Simulation summary

Compound  Symmetry  Case  measured  Theory  Remark  Result
Cr5Ga2C3  R-3m  -  -  MACE-MPA-0 (machine-learned potential)  -  bulk modulus B 183 GPa
PdCuIn2  P-6m2  -  -  RPA@r²SCAN  -  enthalpy of formation -0.15 eV atom⁻¹
Mg$_{4}$TiSnO$_{8}$  P$\bar{1}$  -  -  HSE  -  calculated band-gap energy 4.29 eV
La$_{2}$Y$_{2}$PtCu$_{3}$  Cm  -  -  r²SCAN+SOC  doubtful: it includes the strain energy of another functional's geometry  energy relative to the Pmm2 ordering with 75% unlike pairs -2.064 meV per atom
Ta2MoS5Se  Cm  +1.5% shear strain between [100] and [010]  -  r²SCAN+D3(BJ)-ATM+SOC  -  average DOS within approximately ±0.2 eV of the Fermi level 0.577 states/eV per atom
Mo3Co3Pt2  Pmm2  -  -  GGA-PBEsol  without LO-TO splitting  highest Γ-point phonon frequency 277 cm⁻¹
Sn2SSe3  Cm  -  -  r²SCAN0  -  calculated band-gap energy 3.30 eV
HgCl$_{2}$  R$\bar{3}$m  keeping the CdCl$_{2}$ lattice  unstrained HgCl2 (Pnma): band gap = 4.4 eV  r²SCAN+rVV10  -  calculated band-gap energy 2.38 eV